DFT (LDA) gives monoclinic tetrabromomethane (No. 15) (at 4 GPa) an electron effective mass of 1.68 m_e.
r2SCAN+D3(BJ) gives C12H16CdN2O8 (No. 12) (at 4.5 GPa) an electron effective mass of 1.58 m_e.
MS0 gives Cs2ScBr5 (P4/mmm) (remark: doubtful) an electron effective mass of 2.79 m_e.
rVV10 gives C6N6Se3 (No. 4) (at 2 GPa) an electron effective mass of 1.86 m_e.
SOGGA predicts that Ac2S2Te (P-3m1) (remark: doubtful) has an electron effective mass of 0.45 m_e.
DFT-PBEsol gives AlPO2Se2 (No. 1) an electron effective mass of 0.82 m_e.
r2SCAN+D3(BJ) predicts that C14H8N2Se3 (No. 29) (remark: doubtful: the cell isn't fully relaxed) has an electron effective mass of 2.70 m_e.
HISS predicts that potassium hexafluorophosphate (KPF6) (No. 148) (shear strain of +1.8% between the [0001] and [11-20] directions) has an electron effective mass of 0.59 m_e.
vdW-DF-C09 gives Ge6H22N2O6P2 (P21/c) an electron effective mass of 0.94 m_e.
MGGAC predicts that Ca6SO2Br6 (No. 162) (lattice fixed to that of Ca6SO2Cl6) has an electron effective mass of 0.71 m_e.
r2SCAN+rVV10 gives 2H-WSe2 (P63/mmc) (+2.25% shear strain between [11-20] and [1-100]) (remark: doubtful) an electron effective mass of 0.50 m_e.
HSE06+D3(BJ) gives C18H18Cl2N2O2 (No. 2) (biaxially strained by -3% in the (010) plane) an electron effective mass of 3.30 m_e.
DFT-r2SCAN predicts that B4P3As (Amm2) (remark: doubtful) has an electron effective mass of 0.30 m_e.
DFT-PBEsol gives ordered PbCdS0.5Se1.5 (No. 8) (at 4.5 GPa) (remark: doubtful: the gap is so narrow that the bands may be inverted) an electron effective mass of 0.20 m_e.
HSE06+D3 gives elemental nitrogen (N) (No. 63) (at 1.5 GPa) an electron effective mass of 1.74 m_e.
LAK predicts that oxammite (C2H10N2O5) has an electron effective mass of 1.63 m_e.
mBEEF predicts that Rb4IrO4 (No. 12) (remark: doubtful) has an electron effective mass of 4.17 m_e.
DFT (LDA) predicts that RbMgSb (No. 129) has an electron effective mass of 0.27 m_e.
DFT (LDA) predicts that SiH8 (I-4m2) has an electron effective mass of 0.57 m_e.
DFT-HSE06 gives SnHg3S4 (No. 215) (biaxially strained by +2% in the (001) plane) an electron effective mass of 0.31 m_e.
DFT-r2SCAN gives BaPdS2 (Cmcm) (-3% biaxial strain in the (001) plane, other dimensions held) an electron effective mass of 0.54 m_e.
DFT-PBEsol gives CsLuCl2Br2 (No. 160) (at 1.5 GPa) (remark: doubtful) an electron effective mass of 1.36 m_e.
DFT-r2SCAN gives LaNa2BiS4 (No. 2) (uniaxial strain ε = -1% along [001]) an electron effective mass of 0.93 m_e.
AM05 gives Sc2VPO8 (I-4m2) (at 3 GPa) an electron effective mass of 1.45 m_e.